At the AFQMC level, AlAsPTl [Cc] shows a cohesive energy of 3.330 eV atom⁻¹.

At the AFQMC level, AsOF [Cc] shows a cohesive energy of 3.894 eV atom⁻¹.

According to AFQMC, Li3TeH [Pm-3m] has a cohesive energy of 2.844 eV atom⁻¹.

At the AFQMC level, lithium bifluoride (LiHF₂) [R-3m] shows a cohesive energy of 3.917 eV atom⁻¹.

At the AFQMC level, ordered Mg₀.₅Cd₀.₅B₂C₂ [P2/m] shows a cohesive energy of 5.651 eV atom⁻¹.

At the AFQMC level, B₃CsS₅ [P1] shows a cohesive energy of 4.544 eV atom⁻¹.

At the AFQMC level, zinc cyanamide (ZnCN₂) [R-3m] shows a cohesive energy of 4.711 eV atom⁻¹.

At the AFQMC level, ordered Sr₀.₅Ba₀.₅O₂ [C2/m] shows a cohesive energy of 4.527 eV atom⁻¹.

According to AFQMC, thallium bismuth telluride (TlBiTe₂) [R3m] has a cohesive energy of 2.751 eV atom⁻¹.

According to AFQMC, F₃Li₂Rb [Immm] has a cohesive energy of 4.221 eV atom⁻¹.

At the AFQMC level, AsClS [P2₁/m] shows a cohesive energy of 2.849 eV atom⁻¹.

At the AFQMC level, AlAs₃B₂ [Cm] shows a cohesive energy of 4.172 eV atom⁻¹.